DFT results

Si5Ta3 (space group #123) was studied in PBE, where its mean density of states in a window of roughly ±0.2 eV centred on E_F equals 0.775 states/eV per atom.

Within r2SCAN, PtRhW6 (space group #123) ((001) plane strained biaxially by +2%) is found to have a unit-cell parameter a of 4.039 Å, a unit-cell parameter c of 7.694 Å, a ρ of 18.53 g/cm^3, an average nearest-neighbor distance ⟨d_NN⟩ of 2.783 Å, a minimum first-shell coordination distance d_min of W of 2.776 Å and a maximum first-shell bond length around tungsten of 2.856 Å.

Within PBE, a sheet of Bi2S3 (on the lattice of Bi2Se3) (remark: without LO-TO splitting) is found to have a highest phonon wavenumber at q = 0 (without LO–TO splitting) of 236 cm-1.

Within rev-vdW-DF2, α-mercury(I) molybdate (space group #15) (uniaxially strained by +2.4% along [001], zero transverse strain) is found to have a reciprocal of the direction-averaged inverse hole effective mass of 0.574 m_e, an E_strained − E_unstrained of 2.479 meV atom⁻¹ and a uniaxial stress (tension positive) of 2.328 GPa.

tungsten diarsenide (WAs2) (space group #12) was studied in PBE, where its V/N equals 17 Å^3/atom.

Within rigid-ion Morse (force field), BaFe2O6Sn (space group #146) is found to have a B_0 of 148 GPa.

AlCl2Pd3Zr2 (space group #119) (under an applied pressure of 0.5 GPa) was studied in PBE+D3(BJ), where its V/N equals 20 Å^3/atom.

Within PBEsol, Mo4SeTe7 (space group P3m1) (-0.5% uniaxial strain along [1-100]) is found to have a reciprocal of the direction-averaged inverse hole effective mass of 1.625 m_e.

Within PBEsol, a two-dimensional crystal of ferrous chromate (FeCrO4) is found to have a WF of 7.0 eV.

Ca6BiSiN2 (space group Fm-3m) was studied in r2SCAN, where its polycrystalline Poisson's ratio ν (Hill average) equals 0.193, its polycrystalline P-wave velocity equals 5.767 km s⁻¹, its polycrystalline transverse sound velocity equals 3.557 km s⁻¹ and its Debye temperature derived from elastic moduli equals 413.4 K.

Within rev-vdW-DF2, BInNSb (space group #156) is found to have a ρ of 6.462 g/cm^3, an average nearest-neighbor distance ⟨d_NN⟩ of 2.160 Å, a unit-cell parameter a of 3.111 Å, a unit-cell parameter c of 16.03 Å and a mean distance d_avg of the 3 nearest atoms from the Sb site of 2.269 Å.

FeNb4Si (space group #124) was studied in PBE, where its V/N equals 16 Å^3/atom.

Within PBEsol, HfN3V2 (space group #164) is found to have an enthalpy of formation of -1.4 eV atom⁻¹.

Within GFN1-xTB (tight binding), ordered W0.75Mo0.25S2 (space group #44) (uniaxially strained by +2% along [100], zero transverse strain) (remark: doubtful) is found to have a reciprocal of the direction-averaged inverse hole effective mass of 0.998 m_e.

Within non-SCC DFTB (tight binding), SiC2 (space group P-3m1) (-1% biaxial strain in the (0001) plane) (remark: without LO-TO splitting) is found to have a highest phonon wavenumber at q = 0 (without LO–TO splitting) of 1173 cm-1.

Within PBEsol, AsCa2H (space group #123) is found to have an elastic constant C44 of 21.35 GPa, a polycrystalline Poisson's ratio ν (Hill average) of 0.210, a polycrystalline P-wave velocity of 5.457 km s⁻¹, a polycrystalline transverse sound velocity of 3.307 km s⁻¹ and a Debye temperature derived from elastic moduli of 393.0 K.

Nb4CN3 (space group Pmm2) was studied in PBE, where its mean density of states in a window of roughly ±0.4 eV centred on E_F equals 0.351 states/eV per atom.

Within PBE, a two-dimensional crystal of stannic selenide (SnSe2) (biaxial strain ε_∥ = +1%) is found to have a lowest q = 0 optical phonon frequency ν_opt (minus sign if imaginary) of 103.4 cm-1.

GeCSi6 (space group R3) (-1% biaxial strain in the (0001) plane) was studied in GFN1-xTB (tight binding), where its V/N equals 17 Å^3/atom.

O6Sc2SrTi (space group #146) was studied in rigid-ion Morse (force field), where its B_0 equals 158 GPa.

Bi3Sr (space group #221) (keeping the CaBi3 lattice) was studied in r²SCAN+D3(BJ) (remark: doubtful), where its mean density of states in a window of roughly ±0.2 eV centred on E_F equals 0.470 states/eV per atom and its average band velocity magnitude at E_F equals 9.756 10⁵ m/s.

Within PW91, C2Hf5N3 (space group #166) is found to have a mean density of states in a window of roughly ±0.2 eV centred on E_F of 0.226 states/eV per atom.

NbMo3As4 (space group Pm) (-0.5% biaxial strain in the (001) plane) was studied in PBEsol, where its unit-cell parameter a equals 5.957 Å, its lattice parameter b equals 3.361 Å, its unit-cell parameter c equals 6.463 Å, its ρ equals 8.733 g/cm^3, its average nearest-neighbor distance ⟨d_NN⟩ equals 2.526 Å and its minimum first-shell coordination distance d_min of As equals 2.497 Å.

A sheet of SnSe was studied in PBEsol, where its ionization potential (IP) equals 4.2 eV.

Within PET-OMat-S+D3(BJ) (machine-learned potential), HfMoO5 (space group #6) ((001) plane strained biaxially by -1.5%) is found to have an E_strained − E_unstrained of 4.984 meV atom⁻¹ and an average in-plane stress (tensile positive) of -4.013 GPa.

Within PBE+D3(BJ), BiSbSeTe2 (space group R3m) (+2.4% uniaxial strain along [0001]) is found to have a mean transverse strain ε_trans of -0.580 %.

Within PBEsol, BInNP (space group #160) is found to have a lowest q = 0 optical phonon frequency ν_opt (minus sign if imaginary) of 140.1 cm-1.

Within LDA, MnTe (space group P63/mmc) (+1.2% biaxial strain in the (0001) plane) is found to have a net spin moment of 0.0 μB per atom.

Within rev-vdW-DF2, Mn2P2S3Se3 (space group Cm) (-1.5% biaxial strain in the (001) plane, other dimensions held) is found to have an average nearest-neighbor distance ⟨d_NN⟩ of 2.194 Å, a minimum first-shell coordination distance d_min of P of 2.043 Å and a maximum first-shell bond length around phosphorus of 2.229 Å.

Within PBEsol, AlAs6Ga5 (space group #146) is found to have an electron effective mass m* of 0.05 m_e.

Within RPBE, AlGaIn2O6 (space group #146) ((0001) plane strained biaxially by +2%) is found to have a calculated energy band gap of 1.6 eV.

AlInO3 (space group #148) was studied in MACE-MPA-0 (machine-learned potential), where its V/N equals 11 Å^3/atom.